compound & space group & case & functional & remark & result \\
\hline
non-crystalline Ga-Zn oxide of metal composition Ga:Zn = 1:1 & - & O atom (bonded to 3 Ga at 1.83 to 1.93 Å), quenched sample no. 7, free of defects & LAK on r2SCAN geometries & such values missed their lab check; a learned potential made the glass & ¹⁷O NMR quadrupolar coupling parameter C_Q 5.34 MHz \\
near-interface carbon interstitial in SiO$_{2}$/Si(001) model 2 & - & 1.3 Å into Si from interface 1, 3 Si bonds at q = +1, 3 Si bonds at q = -2 & hybrid DFT (HSE06) & one site in one model; includes a wider rearrangement of the stack; the defect moves or rebonds away from this site; this method missed its lab check & U_eff = E(q+1) + E(q−1) − 2E(q) at q = 0 1.47 eV \\
C-type Y$_{2}$O$_{3}$ & - & Si-N pair ($\mathrm{Si_{Y}}$–$\mathrm{N_{O}}$), charge state -2, at the Y site coordinated by 6 O at 2.25–2.33 Å & DFT (r2SCAN) & such values missed their lab check, which had only other elements & initial-state Y 3d BE shift vs. pristine bulk (one atom at 4.4 Å from the defect center, lower-valued of 2 distinct environments there) -0.73 eV; Y 3d BE(defective) − BE(pristine), initial state only, single atom, higher-valued of 2 kinds of site at 4.4 Å from the defect centre -0.66 eV \\
cubic ordered Ga$_{0.75}$Al$_{0.25}$P & No. 215 & substitutional W on the Al site ($\mathrm{W_{Al}}$), ordered alloy & DFT (r2SCAN) & the spin is unsure & number of unpaired spins in charge state +1 2; number of unpaired spins in charge state 0 1; number of unpaired spins in charge state -1 0.0; m$_{loc}$(W), q = +1, PAW-sphere projection 1.47 μB; m$_{loc}$(W), q = 0, PAW-sphere projection 0.75 μB \\
N$_{2}$H$_{4}$ adsorbate on a bare β-Si$_{3}$N$_{4}$(0001) slab & - & molecularly adsorbed at 0.67 per nm² & r2SCAN+rVV10 & the surface is metastable, as it has a lower form & closest bonding distance of adsorbate N to surface Si 1.84 Å; H-bond distance (shortest), adsorbate N-H donor, H···N acceptor 1.79 Å; largest Δr(N–H) upon adsorption 0.037 Å; largest Δd(N-N) on adsorption 0.022 Å \\
Si & - & Sb-S pair ($\mathrm{Sb_{Si}}$–$\mathrm{S_{Si}}$), global-minimum configuration found for each charge state & hybrid DFT (HSE06) & - & lowest principal value of the force dipole tensor at defect charge q = 0 (positive when it dilates the crystal) 2.5 eV; median of the three elastic dipole tensor eigenvalues for the defect with charge 0 (positive when the crystal tends to expand) 2.5 eV; largest principal value of the elastic dipole tensor in charge state 0 (positive for lattice expansion) 11.8 eV \\
tetragonal GeO$_{2}$ & - & substitutional Ag on the Ge site ($\mathrm{Ag_{Ge}}$), charge -1, spin 1, about D2h symmetry, nucleus: O with 2 Ge at 1.82 Å and 1 Ag at 2.04 Å, 2.04 Å from the atom with the most spin, mean of 2 alike & DD-PBE0 on HSE06 geometries & - & isotropic ¹⁷O HFCC -57.9 MHz; anisotropic part b of the ¹⁷O hyperfine interaction (A∥ = a$_{iso}$ + 2b) -11.7 MHz; C$_{Q}$(¹⁷O) 8.21 MHz; spin density integrated over the atom's Voronoi cell 0.133 electrons \\
Si2N2O & - & recoiling N atom, sinoite structure, axes c < b < a, bonded to 3 Si, 200-atom cell at 0 K, kicked about 3° off [010], 26° from pointing at a bonded neighbour, on a line that passes 0.6 Å from the N atom 2.8 Å ahead, one trajectory after a recoil of 27.1 eV & r2SCAN molecular dynamics & - & E$_{kin}$ of the PKA at 292.87 fs 0.14 eV \\